Computed values

Hg3Co3B4O12 in R3 | PBE+U | volume: 13 Å³ per atom